Calculated properties

Q³ α-cristobalite SiO2(101) surface (4.9 SiOH nm⁻²), band of the O-H stretch of weakly hydrogen-bonded OH bonded to Si (3 modes per cell) at the reacting site after the step O-SiMe3* + Si2Cl6 → O-Si(SiCl3)Cl2* + SiMe3Cl (earlier: SiMe3(NMe2) binds at O-H and loses NMe2 as HNMe2; SiCl3 = trichlorosilyl), 1.6 nm² supercell; rev-vdW-DF2 (remark: the product may have lower forms); mean length of the bonds involved in the stretch: 0.976 Å